Cd2Hg2Se3Te [P3m1] | SevenNet-l3i5 (machine-learned potential) | formation energy: -0.37 eV per atom
LaAg5 [F-43m] | PBEsol+D3 | formation energy: -0.22 eV per atom
Ti6IrBi [Pm-3] | r²SCAN+SOC (remark: doubtful: it includes the strain energy of another functional's geometry) | formation energy: -0.37 eV per atom
Mg2Cd4SeSTe4 [Cm] | r2SCAN meta-GGA | formation energy: -0.82 eV per atom
ScPdAuZn [F-43m] | HSE06 hybrid DFT | formation energy: -0.78 eV per atom
EuAgSF [P4/nmm] | r2SCAN meta-GGA | formation energy: -2.24 eV per atom
NbPt [P4/mmm] | r2SCAN meta-GGA | formation energy: -0.72 eV per atom
Zn2Y6Ga3Si [I4mm] | HSE06 hybrid DFT | formation energy: -0.57 eV per atom
Pb3Sn2S4Se [R3m] | LAK (remark: doubtful: it includes the strain energy of another functional's geometry) | formation energy: -0.59 eV per atom
BaSrSTe [R3m] | PET-MAD-S 1.6 (machine-learned potential) | formation energy: -2.27 eV per atom
BaZrN2 [P4/nmm] | GAM | formation energy: -0.80 eV per atom
InGa5As6 [P3m1] | r²SCAN+SOC (remark: doubtful: it includes the strain energy of another functional's geometry) | formation energy: -0.42 eV per atom
BaCa2SeO6 [R-3] | DFT (PBEsol) | formation energy: -2.12 eV per atom
Sr2PdPtP2 [Pc] | MACE-MPA-0 (machine-learned potential) | formation energy: -1.07 eV per atom
In3Al2P3Sb2 [Imm2] | DFT (PBEsol) | formation energy: -0.21 eV per atom
CdHgC4N4S4 [I-4] | OFR2 | formation energy: 0.14 eV per atom
Ba2ZrTiSe6 [Fm-3m] | DFT (PBEsol) | formation energy: -1.53 eV per atom
Pb2Sn2Se3Te [Pmmm] | r²SCAN+rVV10 | formation energy: -0.50 eV per atom
Au5SiP [P4/mmm] | rMS-RPBEl (remark: doubtful: it includes the strain energy of another functional's geometry) | formation energy: 0.19 eV per atom
MgScZnGa [Pmmm] | PET-OMat-S (machine-learned potential) | formation energy: -0.37 eV per atom
Rb4ZnP2 [R-3m] | r2SCAN meta-GGA | formation energy: -0.50 eV per atom
AgRhGeS4 [Imma] | DFT (PBEsol) | formation energy: -0.47 eV per atom
half-Heusler ScPdBi [F-43m] | RPA@r²SCAN | formation energy: -0.91 eV per atom
CsK2F3 [P-3m1] | DFT-LDA (remark: doubtful: it includes the strain energy of another functional's geometry) | formation energy: -2.85 eV per atom